DFT results

hexafluorobutadiene adsorbed on Si(100)-(2×1), with one OH and one H on each dimer, and every OH on the same side of the row, coverage 0.85 per nm², intact by RPBE-D3//r2SCAN+rVV10 (remark: not checked against measurements; at best metastable, as a reacted form is lower in r2SCAN+rVV10) => adsorption energy (negative if bound) -0.29 eV
Si₃H₈ adspecies on the Si termination of TaSi₂(101̄2) by r2SCAN+rVV10//rev-vdW-DF2 (remark: the same calculation in rev-vdW-DF2 missed its lab check; some starts fell apart, so it may be short-lived) => adsorption energy (negative if bound) -1.23 eV, formation energy (against SiH4(g) and H2(g)) -1.04 eV
RuCp2 adsorbed on fluorinated monoclinic HfO2(001), with 7.6 bridging F per nm², intact molecule, surface coverage 0.95 nm^-2 by RPA@PBEsol//r2SCAN+rVV10 (remark: not checked against measurements; one of several forms of this termination; the surface is metastable, as it has a lower form) => adsorption energy (negative if bound) -0.59 eV
H₂S adsorbed on hydroxylated monoclinic ZrO₂(001) with 7.5 × 10¹⁴ bridging OH per cm², intact molecule, surface coverage 0.93 nm^-2 by r2SCAN+rVV10 (remark: not checked against measurements) => adsorption energy (negative if bound) -0.58 eV
CO adsorbed on C-precovered Rh(111) with 4.0 C atoms per nm², 1.01 nm² surface supercell by rev-vdW-DF2 (remark: this method missed its lab check on clean surfaces) => adsorption energy (negative if bound) -1.86 eV, change in adsorption energy from the clean surface (positive if weaker) 0.24 eV
MoOBr/Mo(110) adsorption system by r2SCAN+rVV10//rev-vdW-DF2 (remark: the same calculation in rev-vdW-DF2 missed its lab check) => adsorption energy (negative if bound) -6.11 eV, formation energy (against Mo(s), HBr(g), H2O(g) and H2(g)) -2.92 eV
SiH₃Cl adsorbed on the clean Cu(111) surface, intact molecule, surface coverage 1.14 nm^-2 by vdW-DF2 (remark: the same calculation in r2SCAN+rVV10 missed its lab check; at best metastable, as a reacted form is lower in r2SCAN+rVV10) => adsorption energy (negative if bound) -0.21 eV
adsorbed NH₂ on an isolated S-deficient MoS₂ monolayer, one out of every 16 upper-face S atoms being absent, intact molecule, surface coverage 0.72 nm^-2 by r2SCAN+rVV10 (remark: not checked against measurements) => adsorption energy (negative if bound) -3.20 eV
ZrCl₄ adsorbed at the bare (100) facet of MgO, intact molecule, surface coverage 0.71 nm^-2 by rev-vdW-DF2//r2SCAN+rVV10 (remark: not checked against measurements; a bond of the surface opens) => adsorption energy (negative if bound) -2.01 eV
SiH₂F₂ adspecies on the Si termination of NbSi₂(101̄2) by optB88-vdW//rev-vdW-DF2 (remark: the same calculation in rev-vdW-DF2 missed its lab check; some starts fell apart, so it may be short-lived) => adsorption energy (negative if bound) -0.71 eV, formation energy (against HF(g), SiH4(g) and H2(g)) -3.30 eV
Ru(EtCp)(dmpd) adsorbed on Ru(0001) precovered with 7.5 O per nm², 1.59 nm² cell, dmpd: 2,4-dimethylpentadienyl by RPBE//rev-vdW-DF2 (remark: the same calculation in rev-vdW-DF2 missed its lab check on clean surfaces) => adsorption energy (negative if bound) 0.46 eV, change in adsorption energy from the clean surface (positive if weaker) -0.17 eV
(CH₃)₃CNH₂ on β-Mo₂N(001) with both Mo and N atoms in the terminating layer by RPBE//rev-vdW-DF2 (remark: the same calculation in rev-vdW-DF2 missed its lab check) => adsorption energy (negative if bound) -0.46 eV, formation energy (against CH4(g), NH3(g) and H2(g)) 2.86 eV
Al(CH3)ClI adsorbed on Al-terminated Al3Ti(110) by RPBE//rev-vdW-DF2 (remark: the same calculation in rev-vdW-DF2 missed its lab check; some starts fell apart, so it may be short-lived) => adsorption energy (negative if bound) -0.99 eV, formation energy (against Al(s), CH4(g), HCl(g), HI(g) and H2(g)) -2.32 eV
HexSH adsorbed on amorphous Al2O3 with 7.2 OH per nm², coverage 0.45 per nm², intact by ωB97M-V//r2SCAN+rVV10 (remark: not checked against measurements; one small patch, and a learned potential made the glass; the surface is metastable, as it has a lower form) => adsorption energy (negative if bound) -1.13 eV
AlH(CH₃)F adspecies on the Al termination of Al₃Ta(110) by RPBE//rev-vdW-DF2 (remark: the same calculation in rev-vdW-DF2 missed its lab check) => adsorption energy (negative if bound) -1.45 eV, formation energy (against Al(s), CH4(g), HF(g) and H2(g)) -1.66 eV
AlEt3 adsorbed on α-quartz SiO2(0001) with 9.7 geminal silanols per nm², intact molecule, surface coverage 0.70 nm^-2 by RPBE-D3//r2SCAN+rVV10 (remark: the same calculation in r2SCAN+rVV10 missed its lab check; counts from the monomer, though the vapour can be largely dimers) => adsorption energy (negative if bound) -0.91 eV
acetone adsorbed on hydroxylated anatase TiO2(001), with 4.7 terminal OH per nm², intact molecule, surface coverage 0.78 nm^-2 by HSE06-D3//r2SCAN+rVV10 (remark: not checked against measurements; the real surface's reconstruction is left out; at best metastable, as a reacted form is lower in r2SCAN+rVV10) => adsorption energy (negative if bound) -0.76 eV
atomic N on AlN(0001) with a 3:1 mix of NH₂ and NH₃ on the top-layer Al atoms, coverage of 1.00 nm⁻² by rev-vdW-DF2//r2SCAN+rVV10 (remark: not checked against measurements; the slab has an unscreened polarization field; at best metastable, as a reacted form is lower in r2SCAN+rVV10) => adsorption energy (negative if bound) -1.26 eV, adsorption energy (against half a free N2 molecule) 3.90 eV
Si₂Cl₆ on δ-Ni₂Si(100), Ni-terminated, in the b < a < c axis setting by RPBE//rev-vdW-DF2 (remark: the same calculation in rev-vdW-DF2 missed its lab check) => adsorption energy (negative if bound) 0.27 eV, formation energy (against HCl(g), SiH4(g) and H2(g)) -3.74 eV
Si-terminated HfSi(210) (lattice constants b < c < a) with adsorbed H₂O by optB88-vdW//rev-vdW-DF2 (remark: the same calculation in rev-vdW-DF2 missed its lab check) => adsorption energy (negative if bound) -0.98 eV
SiCl4 adsorbed on amorphous Si3N4 with 4.3 F and 4.3 NH per nm², coverage 0.86 per nm², intact by RPBE-D3//r2SCAN+rVV10 (remark: not checked against measurements; one small patch, and a learned potential made the glass; the surface is metastable, as it has a lower form) => adsorption energy (negative if bound) -0.45 eV
cyclo[CH(SiH3)CHCHCHCH] adsorbed on Si-terminated C49-TiSi2(021) (axes a < c < b) by r2SCAN+rVV10//rev-vdW-DF2 (remark: the same calculation in rev-vdW-DF2 missed its lab check) => adsorption energy (negative if bound) -1.98 eV, formation energy (against SiH4(g), CH4(g) and H2(g)) 4.78 eV
Mo(NMe2)4 adsorbed on Co(0001), with a full layer of H in fcc hollows, intact molecule, surface coverage 1.19 nm^-2 by r2SCAN+rVV10 (remark: not checked against measurements) => adsorption energy (negative if bound) -1.27 eV
InCl₃ on the bare (101̄0) surface of wurtzite ZnO, intact molecule, surface coverage 0.75 nm^-2 by r2SCAN+rVV10 (remark: not checked against measurements; counts from the monomer, though the vapour can be largely dimers) => adsorption energy (negative if bound) -3.62 eV